Calculated properties

Calculations on the intermediate in the aqueous cleavage of the Mo-O bond of MoO2(OH)-OMoO2OH (a cluster model of MoO3) by H2PO4⁻ (3 further explicit waters, etchant at 1 mol/L, a path on which the metal first binds the new group; at this point: with the bond whole and a new group other than water on the metal) with ωB97M-V/SMD//B3LYP-D4 yield a Wiberg bond index (WBI) for the Mo-O bond to the departing group of 0.77, an IAO charge on the central Mo atom of 1.92 e and a q_IAO(leaving O) of -0.81 e.